Simulation summary

formula & space group & theory & ΔEf [eV/atom] \\
\hline
KLi2Sb & Pmmn & HSE06 & -0.65 \\